Simulation summary

When tetragonal Ta4MnFe3 (P4/mmm) is calculated with r2SCAN, the log moment slope with log volume is 2.45 and the hydrostatic bulk modulus is 222 GPa.
We ran r2SCAN on rhombohedral CsNa2GaF6 (R3) and found that its quadrupole coupling size (Ga) is 0.732 MHz and its highest NQR line (Ga) is 0.366 MHz.
We ran r2SCAN on cubic Ti6Ni16Si7 (Fm-3m) and found that its states at the Fermi level per eV per atom of its element (Ti 3d) is 0.87, its states at the Fermi level per eV per atom of its element (Ni 3d) is 0.50 and its states at the Fermi level per eV per atom of its element (Si 3p) is 0.28.
We ran r2SCAN on hexagonal Sc3Cu2Ag3 (P-62m) and found that its permittivity at 633 nm (ε1) is -5.4 and its permittivity at 633 nm (ε2) is 18.
We ran r2SCAN on trigonal La2Pt4GaAl (P-3m1) (remark: metallic, and in good metals electrons carry most of the heat) and found that its bulk over shear modulus is 2.94, its longitudinal sound speed is 3.72 km/s, its transverse sound speed is 1.80 km/s, its mean sound speed is 2.02 km/s, its Debye temperature is 219 K and its minimum lattice thermal conductivity is 0.54 W/(m K).
When MnRuPtZn (F-43m) is calculated with r2SCAN, the largest spin moment within a sphere is 3.64 μB.
When LaCuAu (P-6m2) is calculated with r2SCAN, the mean Bader basin volume (La) is 22.2 Å³, the mean Bader basin volume (Cu) is 18.4 Å³ and the mean Bader basin volume (Au) is 27.2 Å³.
We ran HSE06 on LaAg2O4 (C2/c) and found that its calculated least direct gap is 1.71 eV.
When tetragonal Ca2Pt4Sn3Bi (P-4m2) is calculated with r2SCAN, the density is 10.2 g/cm³.
When trigonal Cs2GdYO4 (P-3m1) is calculated with r2SCAN, the nearest neighbours (Y–O) is 2.34 Å, the nearest neighbours (Gd–O) is 2.36 Å and the nearest neighbours (Cs–O) is 3.07 Å.
We ran r2SCAN on V9Se8 (P1) and found that its mean Bader basin volume (V) is 11.6 Å³ and its mean Bader basin volume (Se) is 27.0 Å³.
We ran r2SCAN+rVV10 on Ba2MgS2Cl2 (I4/mmm) and found that its electron density of states mass is 0.87 m_e, its effective density of conduction states at 300 K is 2e+19 per cm³, its distance to the next conduction band is 0.00 eV, its hole mass is 0.93 m_e, its hole density of states mass is 2.1 m_e and its effective density of valence states at 300 K is 7.8e+19 per cm³.
When tetragonal YPd2Zn4 (P42/mnm) is calculated with r2SCAN, the resistivity times mean free path along worst axis is 16.3 ×10⁻¹⁶ Ω m².
We ran r2SCAN shifted to the HSE06 gap on rhombohedral rubidium hexafluorobismuthate (R-3) and found that its refractive index at 589 nm (across c) is 1.53 and its refractive index at 589 nm (along c) is 1.55.
We ran r2SCAN+rVV10 on rhombohedral Ta3VMoSe10 (R3m) and found that its bulk modulus is 46 GPa.
We ran r2SCAN on Zr4AgC3 (P63/mmc) and found that its formation energy is -0.77 eV per atom.
We ran r2SCAN on tetragonal TiFePt14 (P4/mmm) and found that its site moments (Ti) is -0.04 μB and its site moments (Fe) is 3.56 μB.
When trigonal Ni3Cu2Al (P-3m1) is calculated with r2SCAN, the states at the Fermi level per eV per atom of its element (Ni 3d) is 0.86, the states at the Fermi level per eV per atom of its element (Cu 3d) is 0.14 and the states at the Fermi level per eV per atom of its element (Al 3p) is 0.16.
When V5Ru6Ir (Immm) is calculated with r2SCAN, the electrons per atom (filled shells, V 3d) is 3.8, the band centre from the Fermi level (filled shells, V 3d) is -2.68 eV, the electrons per atom (filled shells, Ru 4d) is 7.3, the band centre from the Fermi level (filled shells, Ru 4d) is -3.24 eV, the electrons per atom (filled shells, Ir 5d) is 7.8 and the band centre from the Fermi level (filled shells, Ir 5d) is -3.81 eV.
When orthorhombic Ba11Sb10 (Immm) is calculated with HSE06, the calculated band gap is 0.05 eV.
When hexagonal KAu5 (P6/mmm) is calculated with r2SCAN, the electrons per atom (filled shells, K 3p) is 6.0, the band centre from the Fermi level (filled shells, K 3p) is -14.36 eV, the electrons per atom (filled shells, Au 5d) is 9.8 and the band centre from the Fermi level (filled shells, Au 5d) is -4.30 eV.
We ran r2SCAN on orthorhombic Li5NAt2 (Immm) and found that its mean electron effective mass is 0.27 electron masses.
When trigonal CaYZn2Al2 (P-3m1) is calculated with r2SCAN, the absorption of a small sphere in water (400 to 700 nm) is 20 μm²/μm³ and the absorption of a small sphere in water (700 to 1350 nm) is 5.8 μm²/μm³.
When orthorhombic Cr2MnC2 (Cmcm) is calculated with r2SCAN, the plasma frequency is 2.74 eV, the rms Fermi velocity is 2.11 ×10⁵ m/s, the resistivity times mean free path is 15.4 ×10⁻¹⁶ Ω m², the lowest plasma frequency is 1.91 eV, the highest plasma frequency is 3.09 eV and the resistivity times mean free path along best axis is 11.9 ×10⁻¹⁶ Ω m².
We ran r2SCAN on cubic FeRuPtAl (F-43m) and found that its colour CIELAB (L*) is 78, its colour CIELAB (a*) is 2, its colour CIELAB (b*) is -5 and its colour CIELAB (C*) is 5.
We ran r2SCAN on MgPt2Au (I4/mmm) and found that its states at the Fermi level per eV per atom of its element (Pt 5d) is 0.39 and its states at the Fermi level per eV per atom of its element (Au 5d) is 0.14.
When orthorhombic Y2ScRu (Pnma) is calculated with r2SCAN, the states at the Fermi level per eV per atom of its element (Y 4d) is 0.52, the states at the Fermi level per eV per atom of its element (Sc 3d) is 0.56 and the states at the Fermi level per eV per atom of its element (Ru 4d) is 0.19.
When monoclinic Ta2CoP (P21/m) is calculated with r2SCAN, the elastic constant (C46) is 15.8 GPa.
We ran r2SCAN on monoclinic Pd12Cu5Au (C2/m) and found that its electrons per atom (filled shells, Pd 4d) is 9.4, its band centre from the Fermi level (filled shells, Pd 4d) is -2.45 eV, its electrons per atom (filled shells, Cu 3d) is 9.8, its band centre from the Fermi level (filled shells, Cu 3d) is -1.97 eV, its electrons per atom (filled shells, Au 5d) is 9.7 and its band centre from the Fermi level (filled shells, Au 5d) is -4.32 eV.
When Sr4Cu3Al (Pmm2) is calculated with r2SCAN, the states at the Fermi level per eV per atom of its element (Sr 4d) is 0.72, the states at the Fermi level per eV per atom of its element (Cu 3d) is 0.072 and the states at the Fermi level per eV per atom of its element (Al 3p) is 1.06.
We ran r2SCAN+U shifted to the HSE06 gap on trigonal BiNiUO6 (P-3) and found that its refractive index at 589 nm (across c) is 2.93 and its refractive index at 589 nm (along c) is 2.10.
We ran r2SCAN+rVV10 on tetragonal BaMnS2 (P4/nmm) and found that its quadrupole coupling size (Mn) is 0.987 MHz and its highest NQR line (Mn) is 0.269 MHz.